DFT results

formula & case & functional & remark & result \\
\hline
amorphous Al2O3 with a surface F density of 7.2 nm⁻² & inhibitor layer of (dimethylamino)trimethylsilane (bound by SiMe3(NMe2) → SiMe3(NMe2)*), 1.11 nm² supercell & ωB97M-V//r2SCAN+rVV10 & r2SCAN+rVV10 missed its lab check on layers' densities and losses; one more molecule would fit; one patch of a glass that a learned potential made; the slab has a lower form & reaction energy per added molecule (from 0 to 0.9 per nm²) -2.00 eV; reaction energy per added molecule (from 0.9 to 1.8 per nm²) -0.85 eV \\
bare (110) face of tungsten & inhibitor layer of butanethiol (bound by BuSH → C4H9* + S* + ½ H2), 1.48 nm² supercell & r2SCAN+rVV10 & this method missed its lab check on layers' densities and losses; the first product reacted further; this form may be reached only by further steps & reaction energy per added molecule (from 0 to 0.7 per nm²) -4.52 eV; reaction energy per added molecule (from 0.7 to 1.3 per nm²) -4.72 eV; reaction energy per added molecule (from 1.3 to 2 per nm²) -4.53 eV; reaction energy per added molecule (from 2 to 2.7 per nm²) -3.91 eV; reaction energy per added molecule (from 2.7 to 3.4 per nm²) -2.60 eV \\
bare TiN(100) & ordered monolayer of the phosphonic acid C10H6F17O3P (R-PO(OH)2 → RPO3H* + ½ H2, R = 1H,1H,2H,2H-perfluorodecyl) & BEEF-vdW on rev-vdW-DF2 geometries & not checked against measurements; a small difference, which magnifies errors & reaction energy per added molecule (on going from 2.80 to 3.20 per nm², negative if favourable) -4.6 eV; reaction energy per added molecule (on going from 3.20 to 3.74 per nm², negative if favourable) -2.5 eV \\
bare Cu2O(111) & ordered monolayer of the thiol C11H25NS (R-SH → RS* + H*, R = 11-aminoundecyl, H* on a surface anion) & rev-vdW-DF2 & not checked against measurements; a non-stoichiometric surface may be more stable; a small difference, which magnifies errors; at one density or more, the molecules pull a cation off the surface, and may etch it; at one density or more, includes a rearrangement of the surface & reaction energy per added molecule (on going from 3.23 to 4.84 per nm², negative if favourable) -2.7 eV \\
bare Ru(0001) & inhibitor layer of 1-hexene (bound by BuCHCH2 → C6H11* + ½ H2), 1.57 nm² cell & r2SCAN+rVV10 & this method missed its lab check on layers' densities and losses; the full layer's count is a toss-up & reaction energy per added molecule (from 3.8 to 4.4 per nm²) -1.06 eV; reaction energy per added molecule (from 4.4 to 5.1 per nm²) -0.29 eV \\
bare (111) face of copper & inhibitor layer of pivalic acid (bound by tBuCOOH → C5H9O2* + ½ H2), 1.48 nm² supercell & r2SCAN+rVV10 & this method missed its lab check on layers' densities and losses & reaction energy per added molecule (from 0 to 0.7 per nm²) -0.93 eV; reaction energy per added molecule (from 0.7 to 1.3 per nm²) -1.02 eV; reaction energy per added molecule (from 1.3 to 2 per nm²) -1.09 eV; reaction energy per added molecule (from 2 to 2.7 per nm²) -1.16 eV; reaction energy per added molecule (from 2.7 to 3.4 per nm²) -0.79 eV; reaction energy per added molecule (from 3.4 to 4 per nm²) 0.16 eV \\
OH-terminated amorphous HfO2 (6.7 OH nm⁻²) & inhibitor layer of acetic acid (bound by AcOH + OH* → C2H3O2* + H2O), 1.19 nm² supercell & ωB97M-V//r2SCAN+rVV10 & r2SCAN+rVV10 missed its lab check on layers' densities and losses; one patch of a glass that a learned potential made & reaction energy per added molecule (from 5 to 5.9 per nm²) -0.21 eV; reaction energy per added molecule (from 5.9 to 6.7 per nm²) 0.13 eV \\
silanol-terminated alpha-quartz SiO2(0001) (9.7 OH nm⁻², all geminal) & ordered monolayer of the aminosilane C8H21NSi (O-H* + R-SiMe2(NMe2) → O-SiMe2R* + HNMe2, R = butyl) & rev-vdW-DF2 & not checked against measurements; a small difference, which magnifies errors & reaction energy per added molecule (on going from 1.95 to 2.44 per nm², negative if favourable) -0.8 eV; reaction energy per added molecule (on going from 2.44 to 3.25 per nm², negative if favourable) 0.6 eV \\
bare Mo(110) & inhibitor layer of butyltrihydroxysilane (bound by Si(nBu)(OH)3 → SiC4H11O3* + ½ H2), 1.54 nm² cell & optB88-vdW//r2SCAN+rVV10 & r2SCAN+rVV10 missed its lab check on layers' densities and losses; its electronic state is in doubt & reaction energy per added molecule (from 3.9 to 4.6 per nm²) -2.69 eV; reaction energy per added molecule (from 4.6 to 5.2 per nm²) -1.54 eV; reaction energy per added molecule (from 5.2 to 5.9 per nm²) -0.55 eV \\
anatase-type TiO2 with a clean exposed (101) plane & ordered monolayer of the alcohol C8H18O (R-OH → RO* + H*, R = octyl, H* on a surface anion) & rev-vdW-DF2 & not checked against measurements; a small difference, which magnifies errors; at one density or more, protons moved, so the layer isn't quite the equation's product & reaction energy per added molecule (on going from 2.58 to 3.45 per nm², negative if favourable) -1.3 eV; reaction energy per added molecule (on going from 3.45 to 5.17 per nm², negative if favourable) -1.7 eV \\
adsorbate-free monoclinic WO3(001) surface & ordered monolayer of the thiol C12H10S (R-SH → RS* + H*, R = biphenyl-4-yl, H* on a surface anion) & r2SCAN+rVV10 on rev-vdW-DF2 geometries & not checked against measurements; a small difference, which magnifies errors; at one density or more, protons moved, so the layer isn't quite the equation's product & reaction energy per added molecule (on going from 1.84 to 3.69 per nm², negative if favourable) -1.6 eV \\